Ba6Bi3O2 (I4/mmm), (001) surface | r²SCAN+rVV10 | specific surface energy: 0.3 J/m^2
SiC6As2H18Cl4(012) surface (P21/c, monoclinic) | r²SCAN+rVV10 | specific surface energy: 0.1 J/m^2
Cs8Hg7NiH8F48(010) surface (Cm, monoclinic), spin-paired calculation | DFT (r2SCAN) (remark: may be polar) | specific surface energy: 0.2 J/m^2
La4Nd4O7S4(100) surface (Cm, monoclinic) | DFT (r2SCAN) (remark: may be polar) | specific surface energy: 0.9 J/m^2
Na2NiVF7(011) surface (Imma, orthorhombic) | DFT (r2SCAN) (remark: may be polar) | specific surface energy: 0.6 J/m^2
anti-Th3P4-type La4Sb3(411) surface | r²SCAN+rVV10 | specific surface energy: 1.1 J/m^2
BiGaO3(001) surface (Pcca, orthorhombic) | DFT (r2SCAN) | specific surface energy: 0.7 J/m^2
SrCu3Ru4O12 (Im-3), (100) surface | DFT (r2SCAN) | specific surface energy: 1.4 J/m^2
ZrFeP(210) surface (Pnma, orthorhombic) | r²SCAN+rVV10 | specific surface energy: 1.9 J/m^2
Y3ZnC3(201) surface (P4/mmm, tetragonal) | r²SCAN+D4 (remark: perhaps lowered by a distortion) | specific surface energy: 1.5 J/m^2
BaCuScSe3(130) surface (Cmcm, orthorhombic) | r²SCAN+rVV10 | specific surface energy: 0.6 J/m^2
Ga3Tc(NO2)4(NO3)16(211) surface (I-4, tetragonal) | r²SCAN+rVV10 (remark: perhaps lowered by a distortion) | specific surface energy: 0.2 J/m^2